Calculated properties

monoclinic Y4Al2O9, nitrogen-on-oxygen substitution (N_O), site 4e at 0.11 0.74 0.54 by r²SCAN with HSE06 band edges -> (3+/2+) CTL above the VBM 0.87 eV, (3+/2+) CTL below the CBM 5.25 eV, (2+/+) CTL above the VBM 1.93 eV, (2+/+) CTL below the CBM 4.20 eV, (+/0) CTL above the VBM 2.03 eV, (+/0) CTL below the CBM 4.10 eV
Ca2Ti7O16 (space group R-3), (02-21) surface, ending in O over 3 O and Ti by r2SCAN -> specific surface energy 1.01 J/m^2
Ir3Si5 (space group P2_1/c), indium-on-silicon substitution (In_Si), site 4e at 0.45 0.22 0.31, in the growth that favours it most by r²SCAN with HSE06 band edges -> energy of formation for net charge 0 with the electron chemical potential at the VBM 1.33 eV, energy of formation for net charge -1 with the electron chemical potential at the VBM 1.35 eV
quartz (SiO2) (space group P3_221), silicon-site vacancy (V_Si) by HSE06 (remark: the host may rearrange around v_Si(-2)) -> metastable (-/2-) CTL above the VBM 4.19 eV, metastable (-/2-) CTL below the CBM 3.59 eV
BiCuP2Se6 (space group P-31c) by r²SCAN+rVV10 -> monolayer electron affinity χ 4.07 eV, layer thickness between outermost atomic planes 3.45 Å, layer strain upon isolation from the bulk 0.0 %, interlayer distance in the bulk crystal 6.65 Å, d_min (interlayer, atom to atom) 3.80 Å
SrNi2Si (space group Pmmn), (010) surface, ending in Ni over SrSi by r2SCAN -> azimuthally averaged tensile surface stress 0.9 N/m
CuB0.5In0.5Se2 (space group I-42d), random-alloy phase by r2SCAN -> heat of formation -0.32 eV atom⁻¹
ordered GeTe0.8S0.2 (space group Imm2), (010) surface, outermost layer GeS, subsurface Ge, from the bulk band edges by r²SCAN+rVV10 -> electron affinity 3.95 eV
CuGaTeSe (space group Cc), selenium-site vacancy (V_Se) by DD-RSH-CAM -> (2+/0) CTL above the VBM 0.11 eV, (2+/0) CTL below the CBM 1.65 eV, (0/-) CTL above the VBM 0.93 eV, (0/-) CTL below the CBM 0.82 eV, (-/2-) CTL above the VBM 1.19 eV, (-/2-) CTL below the CBM 0.57 eV
Cu2ZnGeTe2S2 (space group Fmm2), (001) surface, outermost layer 2 Te, subsurface Ge by r2SCAN -> vacuum work function 4.78 eV
ThNBr (space group P4/nmm), Br vacancy by DD-RSH-CAM (remark: further charges may be stable) -> (+/0) CTL above the VBM 3.18 eV, (+/0) CTL below the CBM 0.97 eV, (0/-) CTL above the VBM 3.86 eV, (0/-) CTL below the CBM 0.29 eV
Zr2Cu (space group I4/mmm), (001) surface, ending in Zr over Cu by r2SCAN -> vacuum work function 3.85 eV
Bi2O2Te (space group I4/mmm), oxygen-site vacancy (V_O), in the growth that favours it most by r²SCAN with HSE06 band edges (remark: further charges may be stable) -> energy of formation for net charge +2 with the electron chemical potential at the VBM 0.52 eV
tungstenite (WS2) (space group P6_3/mmc), phosphorus interstitial (P_i), in the growth that favours it most by r²SCAN+rVV10 with HSE06 band edges -> formation energy for EF in the middle of the band gap 3.04 eV
Y3AlO6 (space group Cmc2_1), fluorine-on-oxygen substitution (F_O), site 8b at 0.16 0.02 0.27 by r²SCAN with HSE06 band edges (remark: further charges may be stable) -> (+/0) CTL above the VBM 5.01 eV, (+/0) CTL below the CBM 1.06 eV
MgAlCrO4 (space group Imma), (001) surface, outermost layer a half layer of Al2O4, subsurface Mg, from the bulk band edges by HSE06 -> electron affinity 3.19 eV